the Si DB (back-bond neighbors: 1 Ge, 1 O, 1 Si) near the SiO2/strained Si0.5Ge0.5(001) interface (in-plane lattice constant of Si) (0.7 Å from interface 2 on the Si0.5Ge0.5 side) was studied in HSE06 (remark: one site in one model), where its net magnetic moment (spin only) in charge state -1 equals 0.00 μ_B, its minimum bond length at the Si atom (Si–O bond), charge state -1 equals 1.698 Å and its partial charge of the silicon atom from intrinsic atomic orbitals, charge state -1 equals 0.25 e.

Within r2SCAN+rVV10, a free-standing (001) film of 8 cation layers cut from polar orthorhombic (Pca21) HfO2 (polar axis c, with 2 × (O replaced by 2 F) on each face per 26 Å² cell, faces named by its polarization as cut) (remark: not checked against measurements) is found to have an energy of the uncleaved crystal above the bulk monoclinic phase (space group P21/c) of 44.8 meV per cation.

A Ga atom (neighbours O at 1.83, 1.84 and 1.92 Å; H at 1.62 Å; nearest metal In at 3.08 Å; 1.62 Å from the defect) at an O vacancy holding one H (charge +1; as H on metal; the missing O was bonded to 2 In and 1 Ga; nearest metals Ga at 1.8 Å, In at 2.2 Å, In at 3.0 Å, Ga at 3.7 Å and Ga at 3.7 Å) in InGaZnO4 in the amorphous state was studied in HSE06 ΔSCF on r2SCAN geometries (remark: not checked against measurements; a learned potential made the glass; without the cell's charged background, about 0.2 eV higher per unit of positive charge), where its Ga 2p binding energy relative to the average for gallium in the defect-free film equals 0.33 eV.

An O atom (of a hydroxyl; neighbours In at 2.12 Å (which has 6 O), In at 2.31 Å (6 O); H at 0.967 Å; 0.97 Å from the defect) at interstitial H (charge +1; as a hydroxyl; nearest metals In at 2.7 Å, Ga at 2.9 Å, In at 2.9 Å, Ga at 3.2 Å and Ga at 3.3 Å) in amorphous phase of In-Ga-Zn-O with 1:2:1 cation stoichiometry was studied in HSE06 ΔSCF on r2SCAN geometries (remark: a learned potential made the glass; includes a lasting rearrangement of the glass; without the cell's charged background, about 0.2 eV higher per unit of positive charge), where its O 1s binding energy relative to the average for oxygen in the defect-free film equals 0.89 eV.